First-principles data

- Si-O bond-breaking step in wet etching of low-k OSG (modeled by the Si(CH3)(OH)2-OSi(OH)3 cluster) by H3PO4 plus H3O⁺ in water, explicit solvation by 3 extra waters, 1 molar etchant in preassociated form, associative channel: ωB97M-V/SMD//B3LYP-D4 (remark: this method missed its lab check) G(product complex) − G(separated reactants) at 25 °C 31.2 kJ mol⁻¹